Calculated properties

formula	symmetry	case	functional	remark	result
MnZn4	#229	+2% uniaxial strain along [001]	LDA (VWN)	not the ground state; doubtful	electronic density of states near the Fermi level (within about 0.4 eV) 0.773 states/eV per atom
Zr4Hf3N7	#12	+3% biaxial strain in the (001) plane, other dimensions held	DFT-PBEsol	-	electronic density of states near the Fermi level (within about 0.4 eV) 0.315 states/eV per atom; elastic strain energy 38.83 meV/atom; average in-plane normal stress (+ tensile, − compressive) 16.91 GPa